First-principles data

Sc3Zn2Ge (space group P-3m1) by PET-MAD-S 1.6 (machine-learned potential) → single-crystal elastic constant C44 33.28 GPa, VRH Poisson's ratio 0.293, polycrystalline longitudinal sound velocity 4.995 km s⁻¹, shear sound speed (polycrystalline) 2.704 km s⁻¹, elastic Debye temperature θD 339.6 K